First-principles data

[ωB97X-D3(BJ)] gaseous IO2, name: iodine dioxide: harmonic wavenumber of normal mode 1 of 3 in order of increasing frequency = 289 1/cm, harmonic wavenumber of normal mode 2 of 3 in order of increasing frequency = 869 1/cm, harmonic wavenumber of normal mode 3 of 3 in order of increasing frequency = 889 1/cm
[DD-r²SCAN] monoclinic HfO2 (P21/c, monoclinic), point defect As_O, on the O site with 4 Hf neighbours at a mean 2.20 Å, net spin 0 μB at charge +3 and 1 μB at charge +2, in a metastable form at charge +2 (remark: it has rearranged away from the named sites; one charge is never the lowest (negative U)): mass-weighted lattice relaxation ΔQ between the +3 and +2 charge states = 4.33 amu^½ Å, ΔR_max between charge states +3 and +2 = 0.38 Å
[r²SCAN+rVV10] Pd_3/ML-WSe2 (ML = monolayer), unreacted with the surface (remark: this method missed its lab check): energy of the heaped or upright form less the flat-lying form = 0.94 eV
[ωB97M-V without VV10//ωB97X-D3(BJ)] gaseous AlMe(NMe2), name: (dimethylamido)(methyl)aluminium: magnitude of the dipole moment = 0.42 D
[DFT (PBEsol)] a-SiO2 surface at a coverage of 4.1 OH/nm², band of the antisymmetric Si-C stretch of CH3 bonded to Si (mixed with the skeletal bend at Si bonded to two C and two O; rock of CH3 bonded to Si; one mode per cell) at the reacting site after the step O-H* + O-SiMe2(NMe2)* → (O)2SiMe2* + HNMe2 (earlier: SiMe2(NMe2)2 binds at O-H and loses NMe2 as HNMe2), 1.5 nm² cell (remark: such values missed their lab check in r2SCAN+rVV10; one small patch, and a learned potential made the glass; the product may have lower forms): ω_harm = 806 1/cm
[scalar-relativistic LDA] an isolated pair of neutral Na and V atoms, lowest electronic state found, spin-unrestricted (remark: unlike r2SCAN's): 2M_S at R = 0.15 Å = 2, 2M_S at R = 0.9 Å = 0.00
[r²SCAN ΔSCF on HSE06 geometries] SiO2 on 4H-SiC(0001) and (000-1), C atom (bonded to 1 C at 1.73 Å and 4 Si at 1.88 to 1.92 Å; 2.7 Å from the defect's centre; 1.4 Å into the 4H-SiC from the interface at the Si face (0001) of 4H-SiC) at interstitial H (charge +1; 0.6 Å into the amorphous SiO2 from the interface at the Si face (0001) of 4H-SiC) in a stack (remark: atoms' shifts narrowly missed their lab check; one small model of the interface): shift in the carbon 1s core-electron binding energy from its mean inside the pristine 4H-SiC = 1.53 eV
[DFT (PBEsol)] (Al, Ta) co-doped rutile TiO2 with 1 Al and 1 Ta on Ti sites in 8 formula units, lowest arrangement found, (110) film clamped to the lattice of MoO2, space group Cm, the ideal rutile cell's axes a ≤ b (remark: not checked against measurements; for one orientation of the dopants; undoped rutile TiO2 comes out much too soft; includes local shifts around the defects): polar displacement parallel to a averaged over titanium sites = 0.002 Å, average polar displacement of Ti along b = 0.002 Å, c component of the average Ti polar displacement = 0.023 Å